Calculated properties

phonons at Γ and the response to a field (r²SCAN+rVV10) gives HgSe2 (P3121, #152) (temperature: 600, bands: hse06, carriers: electrons, doping: 19) a static permittivity, as AMSET was given it of 16.1 and a polar phonon's effective energy of 11 meV.
harmonic phonons in HSE06 (as a correction to r²SCAN's) gives Li16O7 (Fm-3m, #225) (element: O) a root-mean-square displacement of O along one axis at 0 K by HSE06 of 0.0565 Å and a root-mean-square displacement of O along one axis at 298 K by HSE06 of 0.077 Å.
hybrid DFT (HSE06) gives BiCuTe2 (P3m1) a calculated least direct gap of 1.08 eV, a density of 7.37 g/cm³ and an energy above competing phases of 11 meV/atom.
r²SCAN+rVV10 gives SnBi2 (P-3m1, #164) a net moment of 0.00 μB/atom.
AMSET without the carriers' screening of phonons (r²SCAN's bands fitted to HSE06's, with spin-orbit coupling) predicts that NaAlSb4 (Pnma, #62) (temperature: 600, bands: hse06, carriers: electrons, doping: 19) has a mobility of electrons at 600 K by AMSET of 58 cm²/(V s), a mobility of electrons at 600 K by AMSET along the second-best axis of 71 cm²/(V s), a share of polar phonons in the pure crystal's scattering of electrons at 600 K of 85 %, a rate at which polar phonons scatter electrons in the pure crystal at 600 K of 63.3 per ps, a mobility with 10¹⁹ electrons per cm³ at 600 K by AMSET of 48 cm²/(V s) and a conductivity with 10¹⁹ electrons per cm³ at 600 K by AMSET of 77 S/cm.
r²SCAN+rVV10 gives ZrTeSe2 (P21/m, #11) a volume of 30.3 Å³/atom.
r²SCAN+rVV10 gives Sc2Zn2O (Fd-3m, #227) a shear modulus of 30 GPa and a Young's modulus of 82 GPa.
DFT (r2SCAN) predicts that K4BeP2 (R-3m, #166) has a bulk modulus of 19 GPa.
r²SCANh gives Zn2Ti3O8 (P31c, #159) a volume of 10.9 Å³/atom.
r²SCANh, of the electrons alone, at long wavelengths gives Al11O15N (P1, #1) a birefringence of 0.012 and a refractive index of 1.735.
DFT (r2SCAN) gives LaPd3O4 (Pm-3n, #223) a volume of 12.9 Å³/atom.
r²SCAN+rVV10 gives Ag2HgGeTe3S (Cm, #8) a bulk modulus of 39 GPa.
r²SCAN+rVV10 gives Ge4Si3H2Se3Cl6 (P21/c, #14) a volume of 25.2 Å³/atom.
r²SCAN+rVV10 gives zinc silicon diarsenide (ZnSiAs2) (P-42c, #112) a volume of 21.2 Å³/atom.
DFT-PBEsol gives La2Nb3O9 (Imma, #74) (wavelength: 633, thickness: 10) a contrast of the reflectance between polarisations at 633 nm of 19 points, a mean absorption of a small sphere in water from 400 to 700 nm of 16.8 μm² per μm³, a mean absorption of a small sphere in water from 700 to 1350 nm of 27.3 μm² per μm³ and a mean ε2 of the transitions between bands from 800 to 2500 nm of 11.8.
DFT (r2SCAN) predicts that gold monobromide (AuBr) (P42/ncm, #138) has an energy above competing phases of -22 meV/atom.